spinel Y2CdS4 (Fd-3m), at 1.5 GPa by DFT-PBEsol => mean electron mass 0.22 m_e
rubidium hydrogen sulfate (P2<sub>1</sub>/c) by LAK => mean electron mass 0.50 m_e
cubic perovskite lead hafnate by SCAN => mean electron mass 0.28 m_e
thortveitite-type indium germanate, uniaxially strained by +2% along [010] by rev-vdW-DF2 => mean electron mass 0.23 m_e